First-principles data

5-layer WS2 with AbA CaC AbA CaC AbA stacking, stacking sequence read from the bottom up, capital letters denote anions
functional: r²SCAN+rVV10
remark: not checked against measurements
site-averaged electrostatic potential difference φ_2 − φ_1 (layers indexed bottom to top): 60.4 mV
number of electrons transferred per unit area from layer 1 to layer 2 above it: -1.73 ×10¹² cm⁻²
site-averaged electrostatic potential difference φ_3 − φ_2 (layers indexed bottom to top): -53.9 mV
number of electrons transferred per unit area from layer 2 to layer 3 above it: 1.73 ×10¹² cm⁻²
site-averaged electrostatic potential difference φ_4 − φ_3 (layers indexed bottom to top): 53.9 mV
number of electrons transferred per unit area from layer 3 to layer 4 above it: -1.73 ×10¹² cm⁻²